{"formula": "Ge₄PbSeTe₄", "sg": "I4/mmm", "xc": "r²SCAN", "reciprocal of the direction-averaged inverse hole effective mass [mₑ]": 0.045}
{"formula": "AsAuBa₂", "sg": "R3m", "xc": "r²SCAN", "remark": "doubtful", "reciprocal of the direction-averaged inverse hole effective mass [mₑ]": 2.816}
{"formula": "CaMg₃Se₄", "sg": "Pm3̄m", "xc": "TASK", "reciprocal of the direction-averaged inverse hole effective mass [mₑ]": 0.458}
{"formula": "MgCdZn3SSe4", "sg": "Cm", "xc": "LDA", "reciprocal of the direction-averaged inverse hole effective mass [mₑ]": 0.277}
{"formula": "CdMg₄Se₅", "sg": "R3m", "xc": "GGA-PBEsol", "reciprocal of the direction-averaged inverse hole effective mass [mₑ]": 0.444, "G_H [GPa]": 15.05, "Hill-averaged Young's modulus [GPa]": 40.94, "C11 [GPa]": 74.11, "C12 [GPa]": 38.80}
{"formula": "GaSe₃Y", "sg": "P3m1", "xc": "mBEEF", "reciprocal of the direction-averaged inverse hole effective mass [mₑ]": 0.599}
{"formula": "Mg₃PbSe₄", "sg": "Pmmm", "xc": "r²SCAN", "reciprocal of the direction-averaged inverse hole effective mass [mₑ]": 0.286}
{"formula": "Br₂CdCl₄RbSb", "sg": "C2", "xc": "optB88-vdW", "remark": "doubtful", "reciprocal of the direction-averaged inverse hole effective mass [mₑ]": 4.099}
{"formula": "Cs3RbO4", "sg": "C2", "xc": "r²SCAN", "reciprocal of the direction-averaged inverse hole effective mass [mₑ]": 3.907, "highest Γ-point phonon frequency of the simulation cell [cm-1]": 824.7, "CsO–RbO mixing energy (Cmce endmembers as reference) [meV atom⁻¹]": 4.405}
{"formula": "Cl₆FrRbTi", "sg": "F4̄3m", "xc": "GGA-PBEsol", "remark": "doubtful", "reciprocal of the direction-averaged inverse hole effective mass [mₑ]": 1.933}
{"formula": "CaSiTeO6", "sg": "P-6c2", "xc": "mBEEF", "reciprocal of the direction-averaged inverse hole effective mass [mₑ]": 3.106}
{"formula": "Sr4TeSe3", "sg": "R-3m", "xc": "optPBE-vdW", "reciprocal of the direction-averaged inverse hole effective mass [mₑ]": 0.532}
{"formula": "CdMg₇S₅Se₃", "sg": "P3m1", "xc": "GGA-PBEsol", "reciprocal of the direction-averaged inverse hole effective mass [mₑ]": 0.722}
{"formula": "ClCs₅I₄", "sg": "Immm", "xc": "MGGAC", "remark": "doubtful", "reciprocal of the direction-averaged inverse hole effective mass [mₑ]": 1.832}
{"formula": "F₆Pb₂Sr", "sg": "Immm", "xc": "AM05", "remark": "doubtful", "reciprocal of the direction-averaged inverse hole effective mass [mₑ]": 3.242}
{"formula": "H₆Rb₂Si", "sg": "Fm3̄m", "xc": "r²SCAN", "reciprocal of the direction-averaged inverse hole effective mass [mₑ]": 1.476, "highest Γ-point phonon frequency of the simulation cell [cm-1]": 1810}
{"formula": "AgSbSr₂", "sg": "R3̄m", "xc": "r²SCAN", "remark": "doubtful: the gap is so narrow that the bands may be inverted", "reciprocal of the direction-averaged inverse hole effective mass [mₑ]": 0.082}
{"formula": "CaPZn", "sg": "C2/m", "xc": "LDA", "reciprocal of the direction-averaged inverse hole effective mass [mₑ]": 1.272}
{"formula": "Ag4Zn2SnGeS8", "sg": "P1", "xc": "HISS", "reciprocal of the direction-averaged inverse hole effective mass [mₑ]": 0.571, "Ag₂ZnSnS₄–Ag₂ZnGeS₄ mixing energy (Pc endmembers as reference) [meV atom⁻¹]": 2.371}
{"formula": "TlInPbBr2I2", "sg": "Cm", "xc": "r²SCAN", "reciprocal of the direction-averaged inverse hole effective mass [mₑ]": 0.992, "highest Γ-point phonon frequency of the simulation cell [cm-1]": 117.8, "In₂PbBr₂I₂–Tl₂PbBr₂I₂ mixing energy (C2/m endmembers as reference) [meV atom⁻¹]": -1.225}
{"formula": "KS₂SeSn", "sg": "P1", "xc": "LDA", "reciprocal of the direction-averaged inverse hole effective mass [mₑ]": 1.415, "KSnS₃–KSnSe₃ mixing energy (P1̄ endmembers as reference) [meV atom⁻¹]": 9.234}
{"formula": "Ca₂MoO₈Se", "sg": "I4̄", "xc": "r²SCAN", "remark": "doubtful", "reciprocal of the direction-averaged inverse hole effective mass [mₑ]": 3.970}
{"formula": "AgGaSe2O8", "sg": "C2/m", "xc": "TASK", "remark": "doubtful", "reciprocal of the direction-averaged inverse hole effective mass [mₑ]": 4.664}
{"formula": "Be₂BiP₃Sn₂", "sg": "C2", "xc": "TASK", "reciprocal of the direction-averaged inverse hole effective mass [mₑ]": 0.172}